compound & case & method & remark & Cu 2p3/2 core-level binding energy (CLBE, Fermi-level reference, aligned to one measured peak) [eV] & Cu 2p3/2 relative binding energy (substrate line set to zero) [eV] \\
\hline
uncovered (111) face of copper & surface Cu atom (bonded to 9 Cu, and to Cl of the adsorbate; 0.1 Å above the adsorbate-free surface's top heavy atom; one of 6 alike) beside reacted InCl3 (split into ClIn (on Cu) and 2 × Cl (on Cu)), coverage 1.14 per nm² & PBEsol ΔSCF on r²SCAN+rVV10 geometries & its lab check passed, but had no case like this; other products may be lower & 932.57 & -0.24 \\